Relaxed structures from a DFT study of these cases:
- the etch step (*GeF)(*Si)2SiF + F2(g) → (*Si)2SiF2 + *GeF2 (F2 breaking the Si-Ge dimer bond) on Si0.5Ge0.5(100)-(2×1), with one F on each dimer atom
- the etch step F2(g) → F (on a further Si and a further Ge) + F (on a further Si), with the surface's Si-Ge parted (the first reaction of F2 near the Si-Ge dimer bond of (*GeF)(*Si)2SiF) on Si0.5Ge0.5(100)-(2×1), with one F on each dimer atom

They can include metastable forms, forms that only their symmetry keeps from distorting, and reference structures, such as a clean host or a free molecule. Many lattices were held, and may come from another functional. Learned potentials proposed many of the starting structures, and made any amorphous part.

A slab (10 F, 28 Ge, 16 H and 28 Si atoms), relaxed in r2SCAN+rVV10 with the first 32 atoms held:
82
Lattice="11.0667 0 0 0 11.0667 0 0 0 25" pbc="T T F"
H 3.598 0.842 6.015
H 9.121 0.841 6.005
H 4.704 1.916 6.021
H 10.257 1.954 6.036
H 0.807 3.582 6.037
H 6.372 3.599 6.016
H 1.93 4.685 6.029
H 7.483 4.721 6.046
H 9.133 6.326 6.044
H 3.584 6.371 6
H 4.724 7.489 6.036
H 10.237 7.505 6.044
H 0.831 9.102 6.049
H 6.342 9.119 6.042
H 1.928 10.234 6.016
H 7.467 10.225 6.018
Ge 2.767 0 6.959
Ge 8.3 0 6.959
Si 0 2.767 6.959
Ge 5.533 2.767 6.959
Ge 2.767 5.533 6.959
Si 8.3 5.533 6.959
Si 0 8.3 6.959
Si 5.533 8.3 6.959
Si 1.383 1.383 8.343
Ge 6.917 1.383 8.343
Si 4.15 4.15 8.343
Ge 9.683 4.15 8.343
Si 1.383 6.917 8.343
Si 6.917 6.917 8.343
Ge 4.15 9.683 8.343
Ge 9.683 9.683 8.343
Si 2.735 2.788 9.684
Si 0.051 5.516 9.695
Ge 5.55 5.525 9.72
Ge 2.733 8.298 9.737
Si 8.248 8.305 9.681
Si 5.531 11.065 9.718
Ge 0.023 0.027 9.788
Ge 8.33 2.746 9.798
Ge 4.079 1.337 11.046
Ge 9.673 6.919 10.979
Si 1.356 4.119 11.107
Si 6.944 4.174 11.1
Si 1.474 9.748 11.128
Ge 6.875 9.657 11.146
Si 9.711 1.389 11.232
Ge 4.147 6.917 11.17
Ge 5.53 2.765 12.383
Si 8.329 5.563 12.399
Ge 0.02 8.32 12.355
Si 0.039 2.763 12.56
Ge 2.74 5.479 12.556
Si 5.474 8.32 12.597
Si 2.926 10.922 12.557
Ge 8.278 11.062 12.618
Si 1.467 1.29 13.75
Si 6.768 6.714 13.718
Si 9.844 9.714 13.848
Ge 4.145 4.048 13.942
Ge 9.651 4.211 13.893
Ge 1.372 6.983 13.9
Ge 6.798 1.398 13.965
Si 4.372 9.453 14.389
F 7.577 7.577 14.976
Si 0.513 10.692 15.048
Ge 3.224 2.133 15.11
Ge 7.73 3.319 15.137
Si 5.948 5.019 15.113
Si 5.007 0.463 15.244
Si 10.764 5.895 15.18
Ge 2.189 8.914 15.164
Ge 9.468 7.963 15.42
F 5.125 8.485 15.521
F 0.042 0.059 16.511
F 0.131 5.39 16.623
F 5.671 5.561 16.585
F 2.708 2.609 16.714
F 5.462 0.352 16.774
F 8.21 2.988 16.784
F 2.172 8.372 16.837
F 9.086 8.411 17.037

A slab (10 F, 28 Ge, 16 H and 28 Si atoms), relaxed in r2SCAN+rVV10 with the first 32 atoms held:
82
Lattice="11.0667 0 0 0 11.0667 0 0 0 22.5" pbc="T T F"
H 3.598 0.842 6.015
H 9.121 0.841 6.005
H 4.704 1.916 6.021
H 10.257 1.954 6.036
H 0.807 3.582 6.037
H 6.372 3.599 6.016
H 1.93 4.685 6.029
H 7.483 4.721 6.046
H 9.133 6.326 6.044
H 3.584 6.371 6
H 4.724 7.489 6.036
H 10.237 7.505 6.044
H 0.831 9.102 6.049
H 6.342 9.119 6.042
H 1.928 10.234 6.016
H 7.467 10.225 6.018
Ge 2.767 0 6.959
Ge 8.3 0 6.959
Si 0 2.767 6.959
Ge 5.533 2.767 6.959
Ge 2.767 5.533 6.959
Si 8.3 5.533 6.959
Si 0 8.3 6.959
Si 5.533 8.3 6.959
Si 1.383 1.383 8.343
Ge 6.917 1.383 8.343
Si 4.15 4.15 8.343
Ge 9.683 4.15 8.343
Si 1.383 6.917 8.343
Si 6.917 6.917 8.343
Ge 4.15 9.683 8.343
Ge 9.683 9.683 8.343
Si 2.732 2.794 9.672
Si 0.047 5.53 9.702
Ge 5.538 5.528 9.735
Ge 2.755 8.276 9.745
Si 8.274 8.291 9.686
Si 5.533 11.057 9.715
Ge 11.064 0.045 9.769
Ge 8.325 2.747 9.79
Ge 4.105 1.375 11.032
Ge 9.683 6.916 11.033
Si 1.374 4.135 11.088
Si 6.937 4.16 11.094
Si 1.4 9.697 11.072
Ge 6.903 9.663 11.118
Si 9.707 1.405 11.224
Ge 4.157 6.92 11.227
Ge 5.529 2.771 12.42
Si 8.289 5.545 12.396
Ge 0.015 8.356 12.444
Si 2.734 11.033 12.419
Si 0.044 2.8 12.521
Ge 2.72 5.465 12.596
Si 5.566 8.317 12.606
Ge 8.302 11.053 12.59
Si 1.418 1.355 13.795
Si 6.957 6.845 13.849
Si 4.166 9.797 13.833
Ge 9.667 4.214 13.869
Si 9.711 9.645 13.909
Ge 6.844 1.397 13.968
Ge 4.218 4.118 13.989
Ge 1.267 6.904 13.961
Si 11.039 0.071 15.12
Ge 3.253 2.187 15.121
Ge 7.763 3.334 15.117
Si 6.057 5.106 15.15
Ge 8.781 7.774 15.097
Ge 2.944 8.208 15.146
Si 5.011 0.457 15.169
Si 10.507 6.017 15.194
F 4.201 6.964 15.329
F 10.075 1.075 15.894
F 0.843 10.349 16.192
F 5.354 0.003 16.657
F 2.706 2.552 16.74
F 5.848 5.416 16.695
F 10.861 5.617 16.693
F 8.28 8.232 16.708
F 8.177 3.015 16.783
F 2.696 8.562 16.814

A slab (10 F, 28 Ge, 16 H and 28 Si atoms), relaxed in r2SCAN+rVV10 with the first 32 atoms held:
82
Lattice="11.0667 0 0 0 11.0667 0 0 0 22.5" pbc="T T F"
H 3.598 0.842 6.015
H 9.121 0.841 6.005
H 4.704 1.916 6.021
H 10.257 1.954 6.036
H 0.807 3.582 6.037
H 6.372 3.599 6.016
H 1.93 4.685 6.029
H 7.483 4.721 6.046
H 9.133 6.326 6.044
H 3.584 6.371 6
H 4.724 7.489 6.036
H 10.237 7.505 6.044
H 0.831 9.102 6.049
H 6.342 9.119 6.042
H 1.928 10.234 6.016
H 7.467 10.225 6.018
Ge 2.767 0 6.959
Ge 8.3 0 6.959
Si 0 2.767 6.959
Ge 5.533 2.767 6.959
Ge 2.767 5.533 6.959
Si 8.3 5.533 6.959
Si 0 8.3 6.959
Si 5.533 8.3 6.959
Si 1.383 1.383 8.343
Ge 6.917 1.383 8.343
Si 4.15 4.15 8.343
Ge 9.683 4.15 8.343
Si 1.383 6.917 8.343
Si 6.917 6.917 8.343
Ge 4.15 9.683 8.343
Ge 9.683 9.683 8.343
Si 2.732 2.794 9.672
Si 0.047 5.53 9.701
Ge 5.536 5.529 9.736
Ge 2.754 8.276 9.745
Si 8.275 8.291 9.685
Si 5.533 11.056 9.714
Ge 11.064 0.045 9.769
Ge 8.324 2.748 9.79
Ge 4.105 1.374 11.031
Ge 9.683 6.915 11.032
Si 1.374 4.135 11.087
Si 6.935 4.16 11.093
Si 1.399 9.697 11.072
Ge 6.902 9.66 11.118
Si 9.707 1.406 11.222
Ge 4.156 6.921 11.228
Ge 5.528 2.771 12.42
Si 8.288 5.545 12.395
Ge 0.012 8.356 12.443
Si 2.734 11.033 12.418
Si 0.042 2.801 12.519
Ge 2.719 5.465 12.596
Si 5.565 8.315 12.608
Ge 8.3 11.053 12.586
Si 1.417 1.356 13.792
Si 6.957 6.843 13.85
Si 4.164 9.795 13.836
Ge 9.666 4.214 13.868
Si 9.707 9.646 13.908
Ge 6.845 1.395 13.966
Ge 4.216 4.116 13.989
Ge 1.263 6.903 13.959
Si 11.059 0.05 15.116
Ge 3.251 2.186 15.12
Ge 7.763 3.332 15.117
Ge 8.781 7.773 15.099
Ge 2.942 8.201 15.144
Si 5.011 0.457 15.169
Si 6.056 5.103 15.151
Si 10.506 6.015 15.195
F 4.203 6.953 15.295
F 10.124 1.029 15.952
F 0.896 10.289 16.135
F 5.355 0.007 16.657
F 2.707 2.547 16.741
F 5.845 5.416 16.695
F 10.864 5.612 16.692
F 8.279 8.231 16.71
F 8.186 3.005 16.779
F 2.721 8.521 16.823
